Computed values

formula, space group, theory, remark, result
Dy₅Zn₃, "P4/mmm, tetragonal", DFT-r2SCAN, 4f moments left out; the magnetic order is undecided, net magnetization 0.16 μB per atom
BaSr₇Ti₈O₂₄, "Pm3̄m, cubic", DFT-r2SCAN, -, crystallographic density Dx 5.24 g/cm³; decomposition energy (negative if stable) 3 meV atom⁻¹; E_coh 6.45 eV atom⁻¹
Ho₃PbN(310) slab, "Pm3̄m, cubic", DFT-r2SCAN, -, work function Φ 3.14 eV
RhSbAs, "P2₁/c, monoclinic", DFT-r2SCAN, -, net magnetization 0.00 μB per atom